Simulation summary

| Crystal | Symmetry | Case | Theory | Remark | Result |
|---|---|---|---|---|---|
| single S adatom on the Pd(111) surface | - | - | RPBE | the same calculation in r2SCAN+rVV10 missed its lab check on barriers; the slab's magnetism may be an artefact | hopping diffusion barrier in the easiest direction 0.355 eV |
| Mg substituting for Co at the coincidence interface of Si-terminated CoSi2(111) with Ta-terminated WC-type TaN(0001) | - | one solute atom per 0.86 nm², matched at 7:12 surface cells, rotated by 10.9°, TaN strained by -2.2% and -2.2% | r²SCAN | not checked against measurements; an idealized interface, with no sites tried inside the TaN | segregation energy from its most stable form, off the lattice sites beside an empty Co site, in bulk CoSi2 (negative if bound) (most stable site) -1.47 eV |
| AlN(0001) with 0.75 ML OH and 0.25 ML H₂O together capping every top Al atom | - | Hf atom (bonded to 4 N, and to O of the surface) of intact adsorbed Hf(NMe2)4, θ = 1.00 nm⁻² | r²SCAN+rVV10 | the slab has an unscreened polarization field; the surface is metastable, as it has a lower form; at best metastable, as a reacted form is lower | shortest bond length Hf-N 2.06 Å; longest bond length Hf-N 2.11 Å; bond length Hf-O (to the surface) 2.41 Å; height above the adsorbate-free surface's top heavy atom 2.5 Å |
| monoclinic HfO₂ | P2₁/c, monoclinic | tungsten–tin defect pair (W(Hf)–Sn(Hf)), charge 0, spin 1, about C1 symmetry, nucleus: Hf with 7 O at 2.04 to 2.25 Å, 3.41 Å from the atom with the most spin | DD-PBE0 on HSE06 geometries | hardly checked against measurements for such a metal; the isotropic part lacks core polarization | isotropic ¹⁷⁷Hf hyperfine coupling a 5.97 MHz; axial ¹⁷⁷Hf hyperfine coupling b (A∥ = a + 2b) 0.22 MHz |
| amorphous InGaZnO4 (cooled at 270 K/ps) | - | In atom (neighbours O at 2.08, 2.09, 2.12, 2.20 and 2.33 Å; nearest metal Zn at 2.94 Å; 7.58 Å from the defect) at an O vacancy holding one H (charge 0; as H on metal; the missing O was bonded to 2 In and 2 Zn; nearest metals Zn at 1.7 Å, Zn at 1.8 Å, Ga at 2.7 Å, In at 2.7 Å and Ga at 3.3 Å) | HSE06 on r²SCAN geometries | a learned potential made the glass; it may ionize in a larger cell; this form is never the stable one in HSE06 | net s spin on the atom (in its PAW sphere) 0.002 electrons; net p spin on the atom (in its PAW sphere) 0.001 electrons; net d spin on the atom (in its PAW sphere) 0.000 electrons |
| amorphous In-Ga-Zn oxide (In:Ga:Zn = 10:1:1) | - | O atom (bonded to 3 In; 3.73 Å from the defect) at interstitial H (charge -1; as a hydroxyl; nearest metals In at 2.3 Å, Zn at 2.4 Å, In at 2.5 Å, In at 2.7 Å and In at 2.9 Å) | r²SCAN | not checked against measurements; a learned potential made the glass; it may ionize in a larger cell; metals trap two of the electrons, and in HSE06 such forms are almost never as stable as charge +1; includes a lasting rearrangement of the glass; without the cell's charged background, about 0.2 eV higher per unit of positive charge; with the core hole its sign may differ | initial-state O 1s binding-energy shift (relative to its element's mean in the defect-free film) -0.13 eV; initial-state O 1s binding-energy shift (relative to the same atom without the defect) 0.04 eV |
| H₂(ads) on freestanding ML-WS₂ | - | 0.72 intact molecules per nm² | r²SCAN+rVV10 | - | net Bader charge on the adsorbate 0.00 e; vacuum level shift on adsorption -0.01 eV |
| a regular Ga-O bond near the interface of Al2SiO5 on GaN(0001) | - | 0.1 Å into the amorphous Al2SiO5 from interface 1, the Ga face, (0001), of GaN against Al2SiO5, total charge 0, reaction: Ga-O + H2 → Ga-H + H-O | HSE06 + transition-state theory with a kT/h prefactor | one path at one site in one model; not checked against measurements | log10 of the zero-point-corrected forward rate per second (at 125 °C) -2.3; log10 of the zero-point-corrected forward rate per second (at 400 °C) 4.2 |
| Ta4N5 | I4/m | B trapped at a vacancy of N, the lowest of the inequivalent N sites, B next to 5 Ta | r²SCAN+rVV10 on rescaled r²SCAN geometries | not checked against measurements | binding energy of interstitial B to the vacancy (positive if they attract, without zero-point energy) 3.74 eV; binding energy of interstitial B to the vacancy (positive if they attract, with zero-point energy from r2SCAN) 3.76 eV |
| monoclinic Ga₂O₃ | - | chlorine–carbon defect pair (Cl(O)–C(O)), charge 0, spin 1/2, on the O site with 3 Ga at a mean 1.91 Å and the O site with 4 Ga at a mean 2.01 Å, about Cs symmetry, nucleus: Ga with 4 O at 1.95 to 2.14 Å, 1 C at 1.97 Å and 1 Cl at 2.48 Å, 1.97 Å from the atom with the most spin, mean of 2 alike | HSE | this charge is never the stable one; the isotropic part lacks core polarization | principal ⁶⁹Ga hyperfine value (smallest in size) -81.6 MHz; principal ⁶⁹Ga hyperfine value (middle in size) -95.3 MHz; principal ⁶⁹Ga hyperfine value (largest in size) -96.6 MHz |
| gaseous Mn(NH2)(CO)3 | - | name: amidotricarbonylmanganese | PBE0-D3(BJ)//ωB97X-D3(BJ) | not checked against measurements; the double hybrid and the other functionals disagree | adiabatic electron affinity 1.70 eV; anion vertical detachment energy 2.05 eV |
| α-cristobalite SiO2(101) with 4.9 single silanols per nm² | - | surface O atom (bonded to Si, and to Sb of the adsorbate; 0.4 Å below the adsorbate-free surface's top heavy atom) beside the adsorbed product of the step O-H* + SbCl3 → O-SbCl2* + HCl, coverage 0.61 per nm² | r²SCAN ΔSCF on r²SCAN+rVV10 geometries | its lab check passed, but had no case like this; the product may have lower forms; less sure, as electrons probably drifted into a level that the hole pulls down | core-level O 1s binding energy (from the vacuum level of the adsorbate-free surface, calibrated to one measured line) 537.07 eV; core-level O 1s binding-energy shift (relative to the substrate's own line) -0.91 eV; final-state (screening) part of the O 1s shift (relative to the substrate's own line) -0.65 eV |
| missing O atom with H added, near the boundary of amorphous HfO₂ on amorphous Al₂O₃ | - | z = 5.0 Å into amorphous Al₂O₃, with z = 0 at interface 1 | HSE | one site in one model; the passivant doesn't stay bonded at the defect; includes a wider rearrangement of the stack; an unsure charge correction; its depth differs with its charge; this method missed its lab check | transition level above valence band of amorphous HfO2 (+3/+1) 3.24 eV |
| 180° domain wall on (010) in polar orthorhombic (Pca21) Hf₀.₁₂₅Zr₀.₈₇₅O₂ | - | wall type with switched tetragonal distortion and zero relative shift of the polar layers, equivalent locally to Pbca, one random distribution of the cations, 168 sites in the model | PBEsol on r²SCAN+rVV10 geometries | not checked against measurements | wall energy -18 mJ/m² |
| (2×1)-reconstructed Ge(100) carrying one H on every dimer atom and 3.1 adsorbed HCl/nm² | - | removal of one surface atom as GeHCl2(g), periodic surface cell, 1.28 nm² in area | RPBE//r²SCAN+rVV10 | not checked against measurements; a rebuilt layer, which a real surface needn't reach; an upper bound | removal energy (at the easiest site found, with any ligands taken from the surface) 1.89 eV |
| zircon (O₄SiZr) | - | hydrogen–yttrium defect pair (Hᵢ–Y(Zr)), global-minimum configuration found for each charge state | r²SCAN | not checked against measurements | relaxation volume (charge 0) 9.8 Å³; slope of the formation energy with tensile biaxial strain in the (001) plane (charge 0) -201 meV/%; slope of the formation energy with tensile strain under uniaxial stress along [100] (charge 0, minimum over orientations) -128 meV/%; slope of the formation energy with tensile strain under uniaxial stress along [100] (charge 0, maximum over orientations) -64 meV/% |
| palladium at the coincidence-lattice interface of rhodium (111) with the aluminum-terminated (0001) face of α-phase Al₂O₃ | - | most favorable segregation site, 1 solute per 0.75 nm², supercell with 3:1 surface cells, rotation angle 30°, in-plane strains in Al₂O₃ of -2.2% and -2.2% | r²SCAN | an idealized interface, with no sites tried inside the Al2O3; the host has moments that may be an artifact | shortest Pd-O distance from the solute 2.43 Å; shortest Pd-Al distance from the solute 2.51 Å; shortest Pd-Rh distance from the solute 2.64 Å; Hirshfeld magnetic moment of the Pd solute 0.01 μB; Voronoi volume of the Pd solute 14.0 Å³ |
| amorphous In-Ga-Zn oxide (In:Ga:Zn = 4:1:1) | - | O atom (of a hydroxyl; neighbours Zn at 2.07 Å (which has 5 O), In at 2.25 Å (6 O), In at 2.31 Å (6 O); H at 0.969 Å; 0.97 Å from the defect) at interstitial H (charge -1; as a hydroxyl; nearest metals Zn at 2.4 Å, In at 2.5 Å, Zn at 2.7 Å, In at 2.8 Å and In at 3.0 Å) | HSE06 on r²SCAN geometries | such values missed their lab check; a learned potential made the glass; it may ionize in a larger cell; metals trap two of the electrons, and in HSE06 such forms are almost never as stable as charge +1 | quadrupole coupling C_Q of ¹⁷O -6.69 MHz; field-gradient asymmetry η 0.26 |
| trigonal NTa₂ | P3̄1m, trigonal | diffusion of interstitial sulfur, minimum-energy state with S replacing and expelling an N atom, at the highest saddle for diffusion within the (001) plane, 6 Ta and 2 N around S, displaced host Ta | r²SCAN | - | vibrational energy ħω of S in the fixed host (lower of two modes across the path) 23 meV; vibrational energy ħω of S in the fixed host (higher of two modes across the path) 79 meV |
| HfO₄Zr | Pc, monoclinic | manganese atom occupying a hafnium lattice site (Mn(Hf)), polar orthorhombic phase, Hf and Zr in alternate (001) planes, charge +1, spin 2, about C1 symmetry, nucleus: Zr with 7 O at 2.02 to 2.33 Å, 3.28 Å from the atom with the most spin | DD-PBE0 on HSE06 geometries | hardly checked against measurements for such a metal; a state with opposed spins is lower; the ground state is unsure; the isotropic part lacks core polarization | axial ⁹¹Zr hyperfine coupling b (A∥ = a + 2b) -0.43 MHz |
| C_O-H complex near the amorphous Al₂O₃/bixbyite In₂O₃(001) interface | - | z = 0.4 Å into amorphous Al₂O₃, with z = 0 at interface 1 | HSE | one site in one model; includes a wider rearrangement of the stack; the passivant doesn't stay bonded at the defect; an unsure charge correction; not checked against measurements | binding energy (positive if bound) relative to interstitial H 7.3 Å into the bixbyite In2O3 (Fermi level at the CBM of bixbyite In2O3) 0.73 eV |
| cubic AlOs | Pm3̄m, cubic | isolated 1.82 nm thick (111) slab, thickness 21 atomic layers, two Al-terminated surfaces, T = 300 K, I ∥ [101̄] | PBEsol on rescaled r²SCAN geometries | not checked against measurements | ballistic conductance per width 19.4 G₀/nm; ballistic conductance per cross-sectional area 0.828 ×10¹⁵ S/m²; ratio to the bulk's ballistic conductance per area 0.604; ratio to the bulk's conductivity (at the same constant relaxation time) 0.318 |
| Ge_W substitutional defect in amorphous W₃₆Si₁₄N₅₀ | - | averaged over sites | PBEsol on r²SCAN geometries | not checked against measurements; a learned potential made the glass; only 1 site gave a value; sites were chosen for an easy hop of the host's atom | binding energy to a neighbouring W vacancy (positive if they attract) 0.65 eV |
| Y_Ru substitutional defect in amorphous Ru₇₀Ta₃₀ | - | averaged over sites | PBEsol on r²SCAN geometries | not checked against measurements; a learned potential made the glass; only 1 site gave a value; sites were chosen for an easy hop of the host's atom | barrier to hop into a neighbouring Ru vacancy 0.22 eV |